Computed values

Formula & Symmetry & Case & Functional & Remark & Softest optical mode frequency at q = 0 (negative if unstable) [1/cm] \\
\hline
Sr2CaCoS6 & P21/c & - & DFT-PBEsol & - & -94.01 \\
orthorhombic Al5CuAg2 & No. 65 & - & PET-MAD-S 1.6 (machine-learned potential) & - & 55.89 \\
cubic AgRh7 & No. 225 & - & PET-OMat-S (machine-learned potential) & - & 95.62 \\
hexagonal WMnN2 & No. 194 & - & SevenNet-0 (machine-learned potential) & - & 61.61 \\
rhombohedral Pb3GaMn4 & No. 146 & - & SevenNet-l3i5 (machine-learned potential) & - & 35.74 \\
alpha-niobium(IV) oxide & No. 88 & +0.5% (001) biaxial strain & DFT-HSE06 & - & 76.50 \\
trigonal SnCuSb & No. 156 & - & SevenNet-l3i5 (machine-learned potential) & doubtful: it relaxed to a cell whose proportions differ from the given one's by over 8% & 75.56 \\
hexagonal NiFeSi & No. 194 & - & DFT-r2SCAN & doubtful & -441.9 \\
orthorhombic CuAg7 & No. 69 & - & GFN1-xTB (tight binding) & - & 52.77 \\
hexagonal Ga2TeSe & No. 186 & -1.6% (0001) biaxial strain & rev-vdW-DF2 & - & 13.64 \\
trigonal Sr4Au4AsPBi2 & No. 156 & - & PET-MAD-S 1.6 (machine-learned potential) & - & 27.83 \\
tetragonal InCuCo & No. 107 & - & DFT-PBEsol & - & 156.2 \\
monoclinic Hg3Mg2BaO6 & No. 12 & - & MACE-MPA-0 (machine-learned potential) & - & 33.80 \\
monoclinic NaHSe (sodium hydroselenide) & No. 9 & - & PET-OMAD-S (machine-learned potential) & - & 46.85 \\
monoclinic Cd3Ag2Y2 & No. 12 & - & PET-OMat-S (machine-learned potential) & - & 59.25 \\
monoclinic RuAsSe & No. 4 & - & DFT-PBEsol & - & 114.7 \\
trigonal Cu2BiLaO4 & No. 164 & - & WC & - & 23.35 \\
tetragonal Ge4SnO5 & No. 79 & - & MACE-MPA-0 (machine-learned potential) & - & -173.7 \\
orthorhombic CoRu3NbHf3 & No. 38 & - & MACE-MPA-0 (machine-learned potential) & - & 73.42 \\
trigonal Nb2Pt3S8 & No. 164 & - & PET-MAD-S 1.6+D3(BJ) (machine-learned potential) & - & 55.60 \\
tetragonal CuPdSrGe2 & No. 119 & - & MACE-MPA-0 (machine-learned potential) & - & 46.35 \\
rhombohedral NaBrF6 & No. 166 & - & DFT (LDA) & - & -135.9 \\
ZnIn4As4S & R3m & - & PET-OMAD-S (machine-learned potential) & - & 30.15 \\
tetragonal VLaS4 & No. 88 & - & PET-OMAD-S (machine-learned potential) & - & 53.74 \\
rhombohedral Zn5CdS4Te2 & No. 146 & - & DFT-r2SCAN & - & 53.50 \\
Pd2Cu3Au3 & P2/m & - & EAM (force field) & - & 45.90 \\
tetragonal SnZn8 & No. 139 & - & DFT (LDA) & - & 74.88 \\
triclinic C16H12N8O2 & No. 2 & - & r2SCAN+D3(BJ) & - & 54.75 \\
trigonal IrLiKCl6 & No. 149 & - & MACE-MPA-0 (machine-learned potential) & - & 47.57 \\
orthorhombic BiCd2PO6 & No. 36 & - & MACE-MPA-0 (machine-learned potential) & - & 48.41 \\
triclinic C6H12N4O8Ge & No. 2 & - & HSE06+D3(BJ) & doubtful: the cell isn't fully relaxed & 28.49 \\
AlB2-type chromium diboride & - & +3% (0001) biaxial strain & DFT (LDA) & - & 404.5 \\